Calculated properties

PBE run on ReTaSi4 in C2/m finished: lowest zone-center optical phonon frequency (negative if imaginary) = 127.3 cm⁻¹